Relaxed structures from a DFT study of these cases:
- In on Si's site with added H near the interface of Si4O5N2 on Si(001)
- In on Si's site near the interface of Si4O5N2 on Si(001)

They can include metastable forms and reference structures, such as a clean host or a free molecule. Learned potentials proposed many of the starting structures, and made any amorphous part.

A periodic cell (H7InN22O54Si153, charge -1, net moment 1 μB), relaxed in r2SCAN:
237
Lattice="11.5491 0 0 0 11.5491 0 -0.5436 -0.5228 28.8671" pbc="T T T"
O 10.906 7.297 0.165
O 3.297 11.325 0.305
O 0.389 11.352 0.285
Si 10.294 11.419 0.489
Si 2.193 3.557 0.643
Si 9.292 3.845 0.571
O 5.134 6.025 0.578
Si 4.562 7.538 0.641
Si 4.939 11.252 0.613
Si 5.197 3.283 0.822
Si 9.46 7.452 1.004
Si 2.263 7.596 1.003
Si 1.84 11.354 1.106
Si 9.553 1.789 1.803
O 5.546 8.075 1.825
Si 5.461 5.241 2.026
Si 1.783 5.53 2.002
Si 9.542 9.586 1.954
Si 5.477 1.454 2.124
Si 1.831 1.828 2.218
Si 9.364 5.52 2.225
Si 5.524 9.666 2.276
Si 1.81 9.429 2.369
Si 7.572 1.723 3.251
Si 11.348 1.862 3.398
Si 7.372 5.615 3.405
Si 11.397 5.566 3.41
Si 7.604 9.661 3.381
Si 3.636 5.565 3.491
Si 11.331 9.463 3.505
Si 3.688 1.726 3.619
Si 3.679 9.571 3.731
Si 7.476 3.657 4.713
Si 7.482 7.617 4.693
Si 7.569 -0.057 4.81
Si 11.374 3.711 4.837
Si 11.346 7.504 4.799
Si 11.354 11.456 4.775
Si 3.686 3.691 4.899
Si 3.686 7.517 4.863
Si 3.63 11.454 5.045
Si 9.402 3.714 6.119
Si 9.394 7.539 6.117
Si 1.657 -0.105 6.249
Si 5.645 -0.112 6.217
Si 9.465 -0.092 6.181
Si 1.736 3.691 6.223
Si 5.627 3.681 6.202
Si 1.724 7.541 6.177
Si 5.627 7.564 6.177
Si 9.441 1.827 7.536
Si 5.633 5.632 7.544
Si 9.403 5.627 7.506
Si 1.697 9.481 7.528
Si 5.604 9.49 7.544
Si 9.431 9.486 7.487
Si 1.712 1.795 7.605
Si 5.611 1.783 7.586
Si 1.735 5.635 7.569
Si 3.666 1.77 8.921
Si 7.536 1.794 8.917
Si 11.339 1.811 8.932
Si 7.529 5.629 8.925
Si 11.329 5.635 8.894
Si 3.685 5.653 8.916
Si 3.637 9.507 8.867
Si 7.532 9.498 8.892
Si 11.336 9.492 8.884
Si 7.52 7.576 10.246
Si 11.349 7.58 10.239
Si 3.646 -0.154 10.279
Si 7.53 -0.126 10.272
Si 11.341 -0.133 10.264
Si -0.19 3.718 10.287
Si 3.673 3.697 10.263
Si 7.509 3.7 10.282
Si 3.647 7.615 10.263
Si 1.71 -0.148 11.634
Si 5.593 -0.13 11.608
Si 9.429 3.647 11.626
Si 1.756 3.702 11.637
Si 5.581 3.72 11.646
Si 1.703 7.589 11.631
Si 9.442 7.593 11.604
Si 5.596 7.691 11.593
Si 9.442 -0.16 11.663
Si 9.472 5.618 12.854
Si 5.522 5.744 12.866
Si 1.721 1.769 13.017
Si 5.56 1.761 12.999
Si 1.755 5.638 12.974
Si 1.687 9.505 13.008
Si 9.417 9.475 13.049
Si 5.694 9.58 13.035
Si 9.439 1.744 13.053
Si 7.506 5.768 14.062
Si -0.215 5.458 14.263
Si 3.684 5.79 14.348
Si -0.178 1.712 14.438
Si 7.472 1.713 14.376
Si 3.646 1.911 14.372
Si -0.213 9.416 14.351
Si 7.558 9.607 14.483
In 3.69 9.615 14.622
Si 7.331 3.837 15.3
Si -0.114 7.384 15.549
Si 7.505 7.544 15.608
Si 3.597 3.88 15.692
Si -0.23 -0.248 15.781
Si -0.271 3.605 15.832
Si 7.594 -0.044 16.034
Si 3.724 7.471 16.041
Si 3.6 0.534 16.253
Si 9.069 3.85 16.768
Si 5.62 4.401 16.802
Si 9.483 7.082 16.776
Si 5.775 6.742 16.984
Si 1.667 6.815 16.99
H 1.926 9.577 17.03
Si 1.688 4.343 17.052
Si 1.687 11.043 17.055
H 3.385 1.739 17.208
Si 5.594 -0.033 17.352
N 9.299 5.423 17.42
Si 9.652 -0.057 17.462
O 8.325 2.778 17.842
O 5.349 10.079 18.188
O 6.011 3.891 18.356
N 9.771 7.624 18.424
O 1.319 7.664 18.362
O 10.221 1.098 18.521
N 5.77 1.268 18.549
O 1.966 3.658 18.531
O 6.301 6.915 18.538
O 9.469 10.221 18.462
Si 6.93 2.588 18.671
Si 9.715 5.998 18.955
Si 1.83 -0.109 19.362
Si 9.383 8.924 19.426
O 11.142 5.435 19.483
Si 4.419 9.903 19.533
N 3.557 -0.134 19.61
O 3.411 8.623 19.562
Si 4.557 1.279 19.811
Si 1.81 8.308 19.752
N 1.047 1.446 19.916
Si 7.151 7.038 19.904
Si 10.867 1.292 20.013
Si 1.928 2.995 20.009
N 7.795 8.65 20.018
N 8.501 5.905 20.14
N 1.204 9.929 20.126
O 7.414 2.365 20.197
N 3.487 2.492 20.571
O 7.553 -0.311 20.823
Si 0.457 5.661 20.843
O 1.381 7.056 20.792
O 10.354 9.005 20.782
O 5.406 9.684 20.8
O 10.609 -0.035 20.892
O 10.156 2.468 20.89
O 1.326 4.244 20.97
H 6.167 6.817 20.965
Si 7.008 9.731 21.065
Si -0.111 10.165 21.202
Si 7.044 1.175 21.268
N 5.363 1.131 21.389
Si 9.021 5.613 21.741
H 2.884 0.511 22.099
Si 3.868 1.598 22.081
N 10.752 5.828 22.05
O 8.632 4.124 22.241
Si 9.263 2.639 22.258
O 8.016 1.612 22.491
O 8.107 6.662 22.581
O 7.307 9.248 22.601
O 0.49 10.384 22.707
Si 7.229 7.795 23.314
O 5.64 7.406 23.369
O 10.207 2.423 23.549
O 3.92 2.051 23.653
H 1.272 4.727 23.747
Si 10.96 6.144 23.728
O 10.798 7.732 24.073
Si 0.998 10.891 24.184
H 7.078 4.372 24.339
N 0.864 5.453 24.322
O 3.222 8.081 24.336
O 2.513 -0.08 24.38
O 9.653 5.521 24.483
O 0.07 0.56 24.689
Si 4.704 7.504 24.685
Si 3.573 1.038 24.917
Si 10.484 1.671 24.946
N 7.833 7.741 24.921
N 0.873 9.476 25.135
N 7.107 4.946 25.171
Si 8.383 6.08 25.323
Si 10.9 8.748 25.34
O 4.913 0.275 25.415
O 4.595 6.021 25.376
O 9.785 9.913 25.422
Si 2.195 8.498 25.543
O 9.197 0.922 25.586
N 5.374 8.617 25.813
O 10.962 2.805 25.983
Si 1.35 5.548 25.974
Si 7.055 8.828 26.028
N 7.267 10.55 26.014
O 3.025 1.945 26.141
Si 5.73 5.14 26.166
O 1.813 7.076 26.226
Si 8.895 11.016 26.229
O 2.478 4.469 26.4
Si 5.929 -0.081 26.646
O 2.959 9.384 26.647
O 10.872 7.914 26.721
N 5.096 3.666 26.789
Si 3.402 3.282 27.015
N 0.005 5.261 27.017
N 8.863 6.153 26.95
Si 4.452 9.102 27.164
O 6.49 1.295 27.297
Si -0.4 3.623 27.354
O 6.288 6.031 27.416
Si 10.453 6.512 27.43
O 7.446 8.382 27.548
O 9.221 11.014 27.822
Si 6.08 2.75 27.923
Si 7.618 6.797 27.95
N 5.098 10.539 27.872
O 0.729 2.826 28.18
O 4.371 7.886 28.207
O 9.903 3.613 28.35
O 7.44 3.444 28.456
H 1.199 7.326 28.517
N 3.191 2.984 28.727

A periodic cell (H7InN22O54Si153, charge -1, net moment 1 μB), relaxed in r2SCAN:
237
Lattice="11.5491 0 0 0 11.5491 0 -0.5436 -0.5228 28.8671" pbc="T T T"
O 10.904 7.299 0.169
O 0.393 11.348 0.271
O 3.295 11.323 0.299
Si 10.3 11.42 0.493
Si 9.289 3.844 0.568
O 5.135 6.025 0.576
Si 4.559 7.536 0.64
Si 4.935 11.255 0.621
Si 2.191 3.562 0.655
Si 5.193 3.284 0.829
Si 9.458 7.454 1.012
Si 2.263 7.592 1.006
Si 1.839 11.352 1.102
Si 9.551 1.787 1.798
O 5.55 8.077 1.814
Si 5.461 5.241 2.026
Si 1.781 5.53 2.008
Si 9.542 9.589 1.955
Si 5.475 1.453 2.124
Si 1.828 1.826 2.215
Si 9.364 5.516 2.223
Si 5.525 9.665 2.275
Si 1.809 9.428 2.366
Si 7.571 1.72 3.24
Si 11.346 1.857 3.391
Si 7.372 5.612 3.402
Si 11.394 5.565 3.41
Si 7.604 9.657 3.378
Si 3.636 5.563 3.491
Si 11.331 9.46 3.503
Si 3.685 1.724 3.616
Si 3.679 9.568 3.727
Si 7.468 3.649 4.706
Si 7.484 7.614 4.692
Si 7.57 -0.059 4.804
Si 11.371 3.704 4.831
Si 11.342 7.501 4.799
Si 11.354 11.452 4.772
Si 3.682 3.687 4.897
Si 3.683 7.515 4.863
Si 3.631 11.449 5.041
Si 9.395 3.704 6.107
Si 9.393 7.535 6.117
Si 1.657 -0.112 6.245
Si 9.464 -0.099 6.175
Si 1.731 3.684 6.218
Si 5.625 3.676 6.199
Si 1.721 7.536 6.176
Si 5.625 7.559 6.172
Si 5.646 11.432 6.212
Si 9.437 1.82 7.526
Si 5.628 5.626 7.532
Si 9.401 5.614 7.49
Si 1.694 9.475 7.524
Si 5.603 9.486 7.536
Si 9.427 9.485 7.481
Si 1.71 1.788 7.6
Si 5.607 1.776 7.581
Si 1.728 5.627 7.559
Si 3.664 1.758 8.917
Si 7.534 1.787 8.908
Si 11.333 1.805 8.922
Si 3.681 5.636 8.903
Si 7.53 5.62 8.907
Si 11.32 5.616 8.881
Si 3.635 9.499 8.86
Si 7.529 9.498 8.886
Si 11.332 9.491 8.88
Si 3.645 7.598 10.243
Si 7.539 7.566 10.228
Si 11.326 7.564 10.214
Si 3.642 -0.168 10.279
Si 7.526 -0.13 10.271
Si 11.329 -0.131 10.262
Si -0.193 3.708 10.284
Si 3.667 3.685 10.259
Si 7.504 3.695 10.266
Si 5.608 7.646 11.549
Si 1.701 -0.143 11.629
Si 5.587 -0.13 11.614
Si 9.419 3.646 11.611
Si 1.752 3.67 11.635
Si 5.58 3.703 11.63
Si 1.686 7.535 11.575
Si 9.444 7.598 11.613
Si 9.435 -0.161 11.668
Si 9.461 5.613 12.845
Si 5.531 5.723 12.85
Si 1.597 9.446 12.92
Si 5.544 1.771 13.011
Si 9.422 1.752 13.041
Si 1.717 5.614 12.955
Si 5.788 9.52 12.975
Si 1.722 1.76 13.051
Si 9.429 9.482 13.075
Si 7.499 5.767 14.064
Si -0.237 5.428 14.264
Si 3.664 5.773 14.299
In 3.675 9.79 14.28
Si -0.211 1.693 14.434
Si 7.466 1.718 14.375
Si 3.65 1.924 14.436
Si -0.198 9.402 14.392
Si 7.573 9.625 14.516
Si 7.32 3.838 15.3
Si -0.145 7.351 15.542
Si 7.501 7.549 15.603
Si 3.57 3.901 15.738
Si -0.2 -0.255 15.806
Si -0.296 3.586 15.839
Si 3.706 0.149 15.939
H 3.592 8.761 16
Si 7.6 -0.013 16.06
Si 3.689 7.25 16.158
Si 9.051 3.848 16.774
Si 5.623 4.41 16.811
Si 9.46 7.078 16.788
Si 5.82 6.732 17.011
Si 1.567 6.787 17.04
Si 1.678 0.256 17.071
H 1.445 1.731 17.139
Si 1.635 4.335 17.096
Si 5.567 0.002 17.339
N 9.277 5.42 17.436
Si 9.67 -0.043 17.48
O 8.303 2.766 17.838
O 5.329 10.125 18.201
O 1.284 7.832 18.291
O 6.017 3.931 18.372
N 9.751 7.628 18.431
O 10.244 1.107 18.548
N 5.682 1.33 18.516
O 9.462 10.235 18.479
O 1.971 3.672 18.574
O 6.311 6.928 18.562
Si 6.904 2.602 18.666
Si 9.698 6.002 18.965
Si 1.83 -0.047 19.395
Si 9.378 8.935 19.435
O 11.135 5.451 19.483
Si 4.409 9.94 19.549
N 3.547 -0.103 19.649
O 3.388 8.668 19.552
Si 1.781 8.376 19.722
Si 4.54 1.311 19.841
Si 7.153 7.05 19.935
N 1.031 1.484 20.013
N 7.795 8.663 20.04
Si 10.852 1.318 20.056
Si 1.914 3.028 20.064
N 1.176 9.995 20.093
O 7.393 2.35 20.182
N 8.495 5.912 20.157
N 3.479 2.522 20.607
O 1.36 7.101 20.73
O 7.54 -0.298 20.831
Si 0.444 5.701 20.845
O 10.364 9.02 20.779
O 5.398 9.693 20.807
O 10.575 -0.009 20.932
O 10.125 2.502 20.905
O 1.324 4.295 20.998
H 6.157 6.831 20.984
Si 7 9.744 21.081
Si -0.123 10.197 21.205
Si 7.035 1.186 21.28
N 5.356 1.15 21.402
Si 9.016 5.636 21.761
H 2.884 0.527 22.123
Si 3.864 1.616 22.111
N 10.747 5.859 22.054
Si 9.245 2.667 22.282
O 8.616 4.152 22.262
O 7.998 1.639 22.5
O 8.103 6.696 22.579
O 7.294 9.271 22.618
O 0.514 10.385 22.696
Si 7.221 7.815 23.331
O 5.635 7.418 23.374
O 10.192 2.445 23.563
O 3.923 2.066 23.677
Si 10.958 6.162 23.738
H 1.243 4.719 23.756
O 10.796 7.749 24.079
Si 0.999 10.898 24.183
H 7.073 4.383 24.342
N 0.861 5.465 24.323
O 3.219 8.09 24.337
O 2.51 -0.067 24.386
O 9.644 5.537 24.477
O 0.058 0.566 24.663
Si 4.699 7.512 24.692
Si 3.57 1.045 24.937
N 7.83 7.753 24.931
Si 10.483 1.68 24.953
N 0.87 9.488 25.136
N 7.102 4.958 25.172
Si 8.377 6.09 25.331
Si 10.897 8.761 25.35
O 4.91 0.279 25.424
O 4.591 6.028 25.378
O 9.783 9.925 25.423
Si 2.191 8.508 25.546
O 9.197 0.932 25.595
N 5.37 8.625 25.818
O 10.983 2.807 25.982
Si 1.347 5.556 25.978
Si 7.05 8.837 26.04
N 7.265 10.559 26.018
O 3.016 1.95 26.156
Si 5.725 5.146 26.172
O 1.806 7.085 26.223
Si 8.892 11.024 26.238
O 2.474 4.475 26.399
O 2.956 9.395 26.646
Si 5.927 -0.076 26.657
O 10.869 7.923 26.726
N 5.091 3.673 26.791
Si 3.397 3.292 27.026
N 0 5.268 27.016
N 8.861 6.163 26.953
Si 4.447 9.108 27.171
O 6.489 1.303 27.298
Si -0.399 3.628 27.358
O 6.287 6.042 27.416
Si 10.45 6.519 27.436
O 7.442 8.389 27.557
O 9.219 11.017 27.826
Si 6.074 2.756 27.93
N 5.096 10.542 27.878
Si 7.616 6.803 27.959
O 0.729 2.839 28.188
O 4.358 7.884 28.201
O 9.89 3.607 28.332
O 7.434 3.454 28.456
H 1.198 7.323 28.519
N 3.188 2.992 28.733

A periodic cell (H7InN22O54Si153), relaxed in r2SCAN:
237
Lattice="11.5491 0 0 0 11.5491 0 -0.5436 -0.5228 28.8671" pbc="T T T"
O 10.906 7.293 0.165
O 0.389 11.346 0.285
O 3.297 11.319 0.306
Si 10.295 11.416 0.486
Si 9.291 3.843 0.565
O 5.139 6.02 0.578
Si 4.563 7.531 0.64
Si 4.938 11.248 0.615
Si 2.192 3.558 0.654
Si 5.196 3.281 0.825
Si 9.459 7.447 1.001
Si 2.264 7.587 0.998
Si 1.84 11.347 1.103
Si 9.552 1.784 1.797
O 5.541 8.066 1.829
Si 9.541 9.58 1.948
Si 5.463 5.237 2.025
Si 1.783 5.527 2.006
Si 5.475 1.448 2.123
Si 1.831 1.819 2.217
Si 9.366 5.514 2.222
Si 5.522 9.658 2.275
Si 1.809 9.42 2.363
Si 7.571 1.712 3.243
Si 11.347 1.851 3.391
Si 7.375 5.606 3.401
Si 11.396 5.558 3.408
Si 7.604 9.65 3.374
Si 3.638 5.558 3.489
Si 11.33 9.452 3.497
Si 3.687 1.715 3.617
Si 3.677 9.561 3.727
Si 7.473 3.643 4.701
Si 7.483 7.608 4.687
Si 7.568 -0.07 4.802
Si 11.373 3.698 4.829
Si 11.345 7.495 4.793
Si 11.353 11.444 4.766
Si 3.685 3.68 4.894
Si 3.685 7.508 4.859
Si 3.628 11.441 5.04
Si 9.398 3.694 6.102
Si 9.393 7.527 6.109
Si 9.464 -0.109 6.17
Si 1.734 3.677 6.214
Si 5.628 3.666 6.192
Si 1.722 7.527 6.17
Si 5.627 7.55 6.169
Si 1.654 11.429 6.242
Si 5.645 11.421 6.209
Si 9.436 1.809 7.52
Si 5.633 5.616 7.531
Si 9.401 5.604 7.483
Si 1.693 9.467 7.521
Si 5.604 9.474 7.536
Si 9.429 9.473 7.482
Si 1.708 1.78 7.595
Si 5.611 1.766 7.575
Si 1.731 5.619 7.557
Si 3.665 1.753 8.905
Si 7.535 1.772 8.905
Si 11.33 1.795 8.915
Si 3.684 5.628 8.9
Si 7.535 5.605 8.903
Si 11.319 5.606 8.874
Si 3.635 9.486 8.855
Si 7.529 9.481 8.888
Si 11.334 9.476 8.88
Si 7.541 7.546 10.225
Si 11.326 7.548 10.214
Si 3.648 7.588 10.243
Si 3.645 -0.172 10.26
Si 7.527 -0.144 10.269
Si 11.328 -0.141 10.252
Si -0.194 3.695 10.275
Si 3.672 3.675 10.252
Si 7.512 3.68 10.26
Si 1.706 -0.137 11.607
Si 5.58 -0.14 11.601
Si 9.425 3.638 11.608
Si 1.754 3.668 11.624
Si 5.587 3.697 11.622
Si 1.682 7.524 11.583
Si 5.614 7.632 11.554
Si 9.442 7.587 11.617
Si 9.436 -0.168 11.664
Si 9.464 5.6 12.846
Si 5.523 5.702 12.862
Si 1.571 9.473 12.897
Si 9.435 1.745 13.037
Si 1.715 1.753 13.034
Si 5.577 1.756 12.994
Si 1.739 5.591 12.967
Si 5.749 9.528 12.972
Si 9.408 9.481 13.072
Si 7.503 5.753 14.061
Si -0.229 5.415 14.256
Si 3.675 5.669 14.344
In 3.631 9.108 14.264
Si -0.2 1.69 14.435
Si 7.484 1.717 14.376
Si 3.666 1.875 14.381
Si -0.214 9.385 14.378
Si 7.545 9.615 14.511
Si 7.337 3.831 15.312
Si -0.129 7.34 15.535
H 4.144 10.447 15.532
Si 7.505 7.537 15.597
Si -0.192 -0.273 15.789
Si -0.276 3.581 15.845
Si 3.599 3.809 15.761
Si 3.746 0.256 16.035
Si 3.706 7.345 16.047
Si 7.62 -0.009 16.059
Si 9.072 3.848 16.784
Si 5.638 4.402 16.827
Si 9.474 7.08 16.778
Si 5.793 6.741 16.986
Si 1.633 6.816 16.996
Si 1.679 0.19 17.087
H 1.524 1.68 17.097
Si 1.67 4.331 17.098
Si 5.627 0.056 17.401
N 9.294 5.425 17.424
Si 9.693 -0.044 17.482
O 8.332 2.781 17.865
O 5.352 10.16 18.204
O 1.325 7.819 18.274
O 6.052 3.961 18.393
N 9.762 7.636 18.417
O 10.275 1.107 18.537
O 6.304 6.952 18.534
O 9.47 10.238 18.473
N 5.721 1.367 18.564
O 1.986 3.66 18.575
Si 6.94 2.639 18.709
Si 9.709 6.01 18.958
Si 1.85 -0.048 19.418
Si 9.386 8.936 19.43
O 11.145 5.457 19.472
O 3.409 8.683 19.539
Si 4.427 9.953 19.551
N 3.569 -0.084 19.652
Si 1.805 8.372 19.71
Si 4.559 1.33 19.873
Si 7.15 7.059 19.911
N 1.05 1.48 20.012
N 7.8 8.67 20.028
Si 10.87 1.315 20.056
Si 1.928 3.03 20.072
N 8.497 5.921 20.14
N 1.194 9.989 20.093
O 7.42 2.378 20.223
N 3.49 2.533 20.628
O 1.373 7.103 20.717
O 7.549 -0.286 20.834
Si 0.452 5.707 20.837
O 10.376 9.015 20.769
O 5.413 9.705 20.807
O 10.59 -0.018 20.919
O 10.143 2.495 20.904
O 1.328 4.298 20.994
H 6.155 6.836 20.96
Si 7.015 9.751 21.081
Si -0.11 10.188 21.203
Si 7.054 1.196 21.305
N 5.372 1.167 21.43
Si 9.02 5.641 21.747
N 10.752 5.868 22.043
H 2.902 0.532 22.133
Si 3.874 1.627 22.134
O 8.631 4.153 22.248
Si 9.265 2.671 22.283
O 8.025 1.635 22.521
O 8.102 6.694 22.568
O 7.31 9.272 22.614
O 0.523 10.381 22.694
Si 7.227 7.815 23.325
O 5.639 7.424 23.368
O 10.216 2.457 23.563
O 3.921 2.074 23.699
Si 10.961 6.161 23.73
H 1.245 4.716 23.751
O 10.799 7.747 24.075
Si 1.004 10.893 24.184
H 7.075 4.377 24.337
N 0.862 5.462 24.317
O 3.222 8.09 24.336
O 2.514 -0.071 24.39
O 9.647 5.534 24.468
O 0.062 0.561 24.659
Si 4.703 7.511 24.687
Si 3.569 1.04 24.949
Si 10.491 1.678 24.949
N 7.833 7.749 24.926
N 0.874 9.484 25.137
N 7.105 4.951 25.168
Si 8.38 6.085 25.323
Si 10.9 8.757 25.347
O 4.912 0.275 25.428
O 4.594 6.025 25.371
O 9.786 9.921 25.422
Si 2.195 8.502 25.546
O 9.2 0.931 25.585
N 5.375 8.62 25.817
O 10.988 2.797 25.988
Si 1.349 5.551 25.972
Si 7.056 8.833 26.036
N 7.269 10.555 26.017
O 3.016 1.938 26.174
Si 5.727 5.142 26.164
O 1.81 7.079 26.222
Si 8.895 11.024 26.229
O 2.474 4.468 26.397
Si 5.933 -0.08 26.656
O 10.871 7.919 26.724
O 2.959 9.385 26.651
N 5.091 3.67 26.791
N 8.864 6.155 26.948
Si 3.398 3.288 27.026
N 0.004 5.262 27.015
Si 4.452 9.103 27.168
O 6.493 1.298 27.303
Si -0.397 3.624 27.357
O 6.287 6.035 27.412
Si 10.453 6.514 27.429
O 7.447 8.383 27.554
O 9.222 11.021 27.821
Si 6.077 2.753 27.924
Si 7.617 6.796 27.948
N 5.101 10.537 27.879
O 0.725 2.831 28.195
O 4.371 7.886 28.211
O 9.894 3.608 28.337
O 7.432 3.451 28.463
H 1.198 7.315 28.513
N 3.189 2.993 28.738

A periodic cell (H7InN22O54Si153), relaxed in r2SCAN:
237
Lattice="11.5491 0 0 0 11.5491 0 -0.5436 -0.5228 28.8671" pbc="T T T"
O 10.907 7.301 0.169
O 3.296 11.332 0.307
O 0.388 11.358 0.288
Si 10.294 11.423 0.487
Si 2.194 3.56 0.645
Si 9.291 3.849 0.571
O 5.133 6.029 0.58
Si 4.561 7.541 0.642
Si 4.938 11.255 0.611
Si 5.198 3.286 0.823
Si 9.459 7.456 1.004
Si 2.261 7.601 1
Si 1.839 11.359 1.106
Si 9.55 1.793 1.801
O 5.538 8.076 1.833
Si 5.459 5.245 2.026
Si 1.781 5.536 2
Si 9.54 9.591 1.951
Si 5.475 1.457 2.126
Si 1.828 1.833 2.22
Si 9.362 5.525 2.226
Si 5.519 9.67 2.275
Si 1.808 9.434 2.367
Si 7.569 1.729 3.249
Si 11.344 1.869 3.397
Si 7.37 5.622 3.403
Si 11.395 5.573 3.408
Si 7.601 9.667 3.376
Si 3.633 5.571 3.489
Si 11.327 9.47 3.502
Si 3.685 1.732 3.618
Si 3.676 9.578 3.73
Si 7.471 3.663 4.71
Si 7.478 7.625 4.689
Si 7.565 -0.051 4.806
Si 11.35 -0.086 4.771
Si 11.369 3.719 4.836
Si 11.341 7.511 4.796
Si 3.681 3.698 4.896
Si 3.682 7.523 4.86
Si 3.626 -0.089 5.043
Si 9.394 3.724 6.118
Si 9.388 7.548 6.113
Si 1.651 -0.097 6.245
Si 5.641 -0.104 6.212
Si 9.46 -0.083 6.175
Si 1.731 3.699 6.22
Si 5.622 3.689 6.198
Si 1.719 7.548 6.173
Si 5.623 7.571 6.172
Si 9.435 1.835 7.531
Si 5.627 5.64 7.539
Si 9.392 5.638 7.504
Si 1.69 9.489 7.522
Si 5.6 9.498 7.537
Si 9.424 9.497 7.48
Si 1.706 1.803 7.6
Si 5.606 1.79 7.581
Si 1.727 5.643 7.564
Si 3.661 1.78 8.913
Si 7.53 1.805 8.912
Si 11.332 1.821 8.925
Si 7.517 5.639 8.926
Si 11.32 5.639 8.888
Si 3.679 5.659 8.91
Si 3.631 9.514 8.857
Si 7.526 9.511 8.886
Si 11.329 9.502 8.877
Si 7.515 7.593 10.243
Si 11.328 7.588 10.224
Si 3.64 -0.147 10.266
Si 7.527 -0.115 10.268
Si 11.329 -0.122 10.255
Si 3.668 3.705 10.258
Si 7.505 3.708 10.28
Si 11.351 3.725 10.283
Si 3.639 7.625 10.254
Si 1.703 -0.121 11.616
Si 5.582 -0.101 11.598
Si 1.751 3.71 11.629
Si 5.576 3.731 11.64
Si 9.424 3.653 11.624
Si 1.685 7.58 11.605
Si 9.432 7.599 11.606
Si 5.585 7.699 11.588
Si 9.435 -0.151 11.663
Si 9.468 5.622 12.852
Si 5.528 5.753 12.862
Si 1.709 1.782 13.016
Si 5.564 1.778 13.003
Si 1.74 5.643 12.967
Si 1.6 9.518 12.96
Si 9.404 9.483 13.048
Si 5.728 9.613 13.028
Si 9.436 1.751 13.052
Si 7.507 5.77 14.065
Si -0.222 5.454 14.264
Si 3.681 5.796 14.325
Si -0.184 1.712 14.44
Si 7.476 1.716 14.379
Si 3.639 1.918 14.364
In 3.648 9.284 14.433
Si -0.243 9.417 14.37
Si 7.564 9.614 14.506
Si 7.336 3.838 15.301
Si -0.125 7.377 15.548
Si 7.51 7.542 15.612
Si 3.594 3.896 15.68
Si -0.229 -0.245 15.788
Si -0.278 3.601 15.835
Si 7.601 -0.035 16.044
Si 3.725 7.415 16.112
Si 3.589 0.643 16.329
Si 9.067 3.848 16.777
Si 5.626 4.388 16.804
Si 9.483 7.079 16.791
Si 5.804 6.725 17.002
Si 1.635 6.803 17.008
H 2.005 9.579 16.951
Si 1.702 11.031 17.042
Si 1.679 4.33 17.059
H 3.355 1.78 17.289
Si 5.604 -0.038 17.365
N 9.3 5.42 17.427
Si 9.657 -0.06 17.475
O 8.325 2.773 17.843
O 5.34 10.065 18.168
O 6.004 3.874 18.354
N 9.778 7.618 18.431
O 1.303 7.681 18.358
O 10.227 1.097 18.523
O 1.986 3.633 18.523
O 6.317 6.9 18.55
O 9.474 10.212 18.464
N 5.775 1.257 18.556
Si 6.934 2.579 18.681
Si 9.722 5.992 18.965
Si 1.842 -0.125 19.367
Si 9.39 8.919 19.436
O 11.153 5.428 19.48
O 3.412 8.612 19.546
Si 4.424 9.888 19.527
N 3.567 -0.146 19.604
Si 4.569 1.263 19.832
Si 1.811 8.301 19.757
N 1.057 1.428 19.902
Si 7.163 7.03 19.923
Si 10.874 1.286 20.018
Si 1.939 2.98 20.011
N 7.803 8.644 20.022
N 8.51 5.896 20.148
N 1.21 9.924 20.127
O 7.415 2.359 20.204
N 3.496 2.477 20.574
O 7.557 -0.317 20.819
Si 0.463 5.649 20.848
O 1.392 7.043 20.784
O 10.366 8.999 20.785
O 5.415 9.673 20.786
O 10.613 -0.043 20.888
O 10.169 2.465 20.892
O 1.332 4.229 20.96
H 6.169 6.812 20.974
Si 7.015 9.726 21.07
Si -0.104 10.162 21.212
Si 7.056 1.167 21.28
N 5.372 1.119 21.401
Si 9.028 5.608 21.754
H 2.894 0.501 22.102
Si 3.875 1.591 22.095
N 10.761 5.821 22.053
O 8.639 4.117 22.242
Si 9.277 2.636 22.266
O 8.034 1.603 22.494
O 8.111 6.664 22.575
O 7.309 9.246 22.604
O 0.503 10.387 22.709
Si 7.232 7.792 23.321
O 5.643 7.404 23.37
O 10.224 2.424 23.55
O 3.923 2.051 23.66
Si 10.967 6.142 23.735
H 1.242 4.687 23.774
O 10.807 7.731 24.073
Si 1.005 10.891 24.193
H 7.081 4.365 24.347
N 0.87 5.449 24.326
O 3.225 8.082 24.336
O 2.52 -0.08 24.383
O 9.652 5.521 24.477
O 0.077 0.561 24.693
Si 4.706 7.503 24.687
Si 3.576 1.037 24.927
N 7.838 7.739 24.924
Si 10.492 1.672 24.952
N 0.877 9.476 25.138
N 7.109 4.945 25.173
Si 8.386 6.077 25.327
Si 10.903 8.748 25.342
O 4.92 0.277 25.418
O 4.597 6.021 25.377
O 9.789 9.913 25.419
Si 2.199 8.498 25.545
O 9.2 0.923 25.582
N 5.378 8.616 25.814
O 10.965 2.808 25.986
Si 1.353 5.549 25.98
Si 7.059 8.828 26.03
N 7.271 10.551 26.014
O 3.025 1.944 26.148
Si 5.731 5.14 26.168
O 1.814 7.077 26.226
Si 8.898 11.016 26.227
O 2.48 4.468 26.404
Si 5.936 -0.08 26.649
O 2.963 9.384 26.648
O 10.872 7.915 26.722
N 5.097 3.666 26.791
Si 3.403 3.284 27.019
N 0.008 5.262 27.024
N 8.867 6.151 26.953
Si 4.457 9.104 27.165
O 6.496 1.296 27.302
Si -0.398 3.625 27.359
O 6.289 6.033 27.417
Si 10.455 6.513 27.434
O 7.45 8.382 27.55
O 9.224 11.018 27.82
Si 6.083 2.751 27.924
Si 7.62 6.797 27.949
N 5.1 10.541 27.874
O 0.729 2.825 28.184
O 4.377 7.891 28.212
O 9.905 3.615 28.355
O 7.44 3.45 28.459
H 1.196 7.335 28.515
N 3.192 2.987 28.732
